Simulation summary

## C (Fd3̄m), As interstitial
r2SCAN results
remark: this charge state isn't settled
nearest-neighbour As–C distance, charge state +2: 1.75 angstrom